Computed values

compound  space group  case  method  energy relative to the unstrained cell [meV/atom]  uniaxial stress, positive in tension [GPa]
rhombohedral potassium hexafluoroarsenate  R-3  +3% [0001] uniaxial strain, lateral dimensions fixed  LDA  2.424  1.896